Formula, Symmetry, Method, Remark, Result
KO12P4Rh, "C2/m, no. 12", r2SCAN, -, theoretical lowest direct bandgap 2.40 eV
AcLiO5Te, "C2/c, no. 15", HSE06, -, "theoretical lowest direct bandgap 4.70 eV; theoretical Eg (with SOC) 4.54 eV; theoretical direct gap Eg,dir with spin-orbit coupling included 4.68 eV"
BiIn2IrO8, "Cmmm, no. 65", HSE06, -, theoretical lowest direct bandgap 1.92 eV
Cs2RbBr3, P-3m1, HSE06, -, "theoretical lowest direct bandgap 5.54 eV; theoretical Eg (with SOC) 5.36 eV; theoretical direct gap Eg,dir with spin-orbit coupling included 5.36 eV"
InSe2, "C2/m, no. 12", GW (G0W0 from r2SCAN), -, "theoretical lowest direct bandgap 1.37 eV; Z(VBM) 0.75; spectral weight of the quasiparticle peak at the CBM 0.78; theoretical Eg (with SOC) 1.02 eV; theoretical direct gap Eg,dir with spin-orbit coupling included 1.37 eV"
C8H10O4, "P-1, no. 2", r2SCAN+rVV10, -, theoretical lowest direct bandgap 2.60 eV
INa3Ni3O8, "R-3m, no. 166", r2SCAN+U, -, theoretical lowest direct bandgap 1.37 eV; theoretical Eg (with SOC) 1.37 eV
H2InRb, "Cmcm, no. 63", r2SCAN, -, theoretical lowest direct bandgap 1.23 eV
Cl6PdTl, "C2/m, no. 12", HSE06, -, theoretical lowest direct bandgap 1.19 eV
BaCoF6Sr, "P-31c, no. 163", HSE06, -, theoretical lowest direct bandgap 5.25 eV
Br2Cl6FeNa6, "Fm-3m, no. 225", HSE06, -, theoretical lowest direct bandgap 3.96 eV
AgCeNSe, "P4/nmm, no. 129", HSE06, -, "theoretical lowest direct bandgap 1.62 eV; theoretical Eg (with SOC) 1.40 eV; theoretical direct gap Eg,dir with spin-orbit coupling included 1.40 eV"
LiPaRbS3, "P2_1/m, no. 11", HSE06, -, theoretical lowest direct bandgap 2.14 eV
MoN2Zn, "P6_3mc, no. 186", GW (G0W0 from HSE06), -, theoretical lowest direct bandgap 2.06 eV; Z(VBM) 0.78; spectral weight of the quasiparticle peak at the CBM 0.80
FrLiSO3·2H2O, Cm, r2SCAN, -, "theoretical lowest direct bandgap 5.22 eV; theoretical Eg (with SOC) 4.71 eV; theoretical direct gap Eg,dir with spin-orbit coupling included 5.21 eV"
NiO6Sr2Ta, "I4/m, no. 87", HSE06, -, theoretical lowest direct bandgap 1.54 eV
Ru2OBr8, C2/m, HSE06, -, theoretical lowest direct bandgap 0.90 eV; theoretical Eg (with SOC) 0.75 eV
ZrTiRh2Bi2, Pm, HSE06, -, "theoretical lowest direct bandgap 1.29 eV; theoretical Eg (with SOC) 1.23 eV; theoretical direct gap Eg,dir with spin-orbit coupling included 1.23 eV"
LaInMo2O8, P-3m1, HSE06, -, theoretical lowest direct bandgap 4.06 eV; theoretical Eg (with SOC) 4.04 eV
C16H15BrN2O, P-1, HSE06, -, theoretical lowest direct bandgap 3.66 eV; theoretical Eg (with SOC) 3.62 eV
Ag2IrCl8, C2/m, r2SCAN+rVV10, -, theoretical lowest direct bandgap 0.14 eV
FeLaO6SrTi, "F-43m, no. 216", HSE06, -, theoretical lowest direct bandgap 3.46 eV
HO2PaSe, "P2_1/m, no. 11", HSE06, -, "theoretical lowest direct bandgap 1.29 eV; theoretical Eg (with SOC) 0.95 eV; theoretical direct gap Eg,dir with spin-orbit coupling included 1.01 eV"
Mn2O14Pr3Sb3, "R-3m, no. 166", HSE06, 4f levels left out, theoretical lowest direct bandgap 2.40 eV; theoretical Eg (with SOC) 2.39 eV